C16 Zr2Ni [I4/mcm, tetragonal], (101) surface, 6.1 Å thick
functional: PBE
mean distance to the nearest neighbour: 2.617 Å
distance between the film's outermost nuclei: 4.560 Å
shortest distance between two atoms: 2.564 Å

Mo2S3Se [P2/m, monoclinic], two-dimensional crystal, 1-layer slab
functional: PBE+D3(BJ)
mean distance to the nearest neighbour: 2.421 Å
height between the outermost atoms: 3.294 Å
lattice constant a: 3.184 Å
lattice constant b: 5.510 Å

CaFe2PAs [I4mm, tetragonal], (100) surface, 5.9 Å thick
functional: PBE
remark: doubtful
mean distance to the nearest neighbour: 2.356 Å
distance between the film's outermost nuclei: 4.167 Å
shortest distance between two atoms: 2.108 Å

GeSb2Se2Te2 [R3m], sheet, 2 layers
functional: rev-vdW-DF2
mean distance to the nearest neighbour: 2.901 Å
height between the outermost atoms: 24.27 Å
mean spacing of the layers: 13.53 Å